DFT results

| compound | symmetry | functional | remark | result |
|---|---|---|---|---|
| As2Cs2GaK | Ibam | r2SCAN+rVV10 shifted to the HSE06 gap | - | refractive index extrapolated to infinite wavelength 2.63; high-frequency relative permittivity 6.91; refractive index at 589 nm 3.20; double refraction at long wavelengths 0.156; optical birefringence at 589 nm 0.272; direct absorption edge (α = 1 μm⁻¹) 1.73 eV |
| Cd2SnBr6 | C2/m | r2SCAN+rVV10 shifted to the HSE06 gap | - | refractive index extrapolated to infinite wavelength 2.12; high-frequency relative permittivity 4.50; refractive index at 589 nm 2.22; double refraction at long wavelengths 0.075; optical birefringence at 589 nm 0.083; Abbe number 16 |
| AlIn2Mg9 | P4/mmm | r2SCAN | - | real permittivity ε′ at 633 nm -27; imaginary part of the relative permittivity at 633 nm 17 |
| K3O7Si2Tm | P6_3/mcm | r2SCAN | 4f levels left out | energy above hull (E_hull) 0.0 meV atom⁻¹; volumetric mass density 3.84 g/cm³ |
| CdCl6KSc | P-31c | r2SCAN+rVV10 | - | magnitude of CQ(Cl) 12.0 MHz; highest-frequency Cl NQR line 6.24 MHz |
| F2SbV | C2/m | r2SCAN+U+rVV10 | - | volume per atom 18 Å3/atom |
| C7H5NO5Sr | P-1 | r2SCAN+rVV10 | - | average Bader volume of Sr 17.1 Å3; average Bader volume of C 7.8 Å3; average Bader volume of O 16.4 Å3; average Bader volume of N 14.2 Å3; average Bader volume of H 4.1 Å3 |
| GeNa2O6U | P4_2/m | HSE06 | - | theoretical energy gap 4.4 eV |
| CaCr2HfO6 | R3 | r2SCAN+U | - | average Bader volume of Ca 11.2 Å3; average Bader volume of Cr 7.8 Å3; average Bader volume of Hf 10.4 Å3; average Bader volume of O 12.3 Å3 |
| ordered Zr3In0.5Al0.5 | P4/mmm | r2SCAN | - | imaginary part of the dielectric constant due to interband transitions at 0.5 eV 70; imaginary part of the dielectric constant due to interband transitions at 0.75 eV 64; imaginary part of the dielectric constant due to interband transitions at 1 eV 51; imaginary part of the dielectric constant due to interband transitions at 1.25 eV 37; imaginary part of the dielectric constant due to interband transitions at 1.5 eV 30; imaginary part of the dielectric constant due to interband transitions at 2 eV 22 |
| La2Ni4PSi3 | P4mm | r2SCAN | - | R(450 nm) 41 %; R(550 nm) 42 %; R(633 nm) 44 %; R(650 nm) 44 % |
| MgFe4(PO4)4 | P1 | r2SCAN+U | - | number of 3d electrons per iron atom in filled states 5.9; occupied Fe 3d band centre relative to the VBM -5.06 eV; number of 3p electrons per phosphorus atom in filled states 1.0; occupied P 3p band centre relative to the VBM -6.58 eV; number of 2p electrons per oxygen atom in filled states 5.1; occupied O 2p band centre relative to the VBM -4.44 eV |
| B4Sc3 | Immm | r2SCAN | - | ⟨q_Bader⟩(Sc) 1.49 e; ⟨q_Bader⟩(B) -1.12 e |
| GeSe8Ti4 | R-3m | r2SCAN | - | net magnetization 0.1 μB per atom |
| GaIrMnV | I-4m2 | r2SCAN | - | V-site μ_spin magnitude (incl. SOC) 1.45 μ_B; Mn-site μ_spin magnitude (incl. SOC) 3.24 μ_B; Ir-site μ_spin magnitude (incl. SOC) 0.17 μ_B; total spin moment M_spin with spin–orbit coupling (SOC) 1.80 μB per formula unit |
| AuIr2Si4 | R-3m | r2SCAN | - | L* (CIELAB colour) 73; colour parameter a* 4; color parameter b* -3; C* value in CIELAB color space 5 |
| C2H9GaN2 | Cc | r2SCAN+rVV10 | - | ⟨q_Bader⟩(N) -0.84 e; ⟨q_Bader⟩(H) -0.03 e; ⟨q_Bader⟩(Ga) 1.34 e; ⟨q_Bader⟩(C) 0.31 e |
| LiPSr | P6_3/mmc | r2SCAN | - | ∂Eg/∂p -17.4 meV/GPa; theoretical dE_g/d ln V 0.82 eV; theoretical derivative of the smallest direct gap with respect to ln V -0.67 eV; bulk modulus 47.2 GPa |
| Al4CePu | F-43m | r2SCAN | - | unscreened plasma frequency 3.53 eV; Fermi velocity vF (rms) 3.82 ×10⁵ m/s; product of electrical resistivity ρ and carrier mean free path λ 17.8 ×10⁻¹⁶ Ω m²; transport spin polarization -53 % |
| ScRuIn | Cmcm | r2SCAN | - | principal EFG component Vzz at the Sc site 1.60 ×10²¹ V/m²; asymmetry parameter η of the Sc EFG tensor 0.32; magnitude of CQ(Sc) 8.53 MHz; highest-frequency Sc NQR line 1.81 MHz; principal EFG component Vzz at the Ru site 2.39 ×10²¹ V/m²; asymmetry parameter η of the Ru EFG tensor 0.22 |
| Co2Ni13 | P-1 | r2SCAN | - | cobalt site moment 2.00 μ_B |
| In3Mg2Pd2 | C2/m | r2SCAN | - | bulk modulus B0 77 GPa |
| I12RhTb7 | R-3 | r2SCAN+rVV10 | - | C11 43.7 GPa; C12 13.0 GPa; C13 10.4 GPa; C33 27.0 GPa; C44 14.1 GPa; C14 3.5 GPa |
| C19H12O2S2 | C2/c | r2SCAN+rVV10 | - | energy above hull (E_hull) 201 meV atom⁻¹; cohesive energy (E_coh) 5.38 eV atom⁻¹; volumetric mass density 1.59 g/cm³ |